Simulation summary

crystal, space group, method, E_form [eV atom⁻¹]
Nb10Mo, C2/m, r²SCAN, 0.0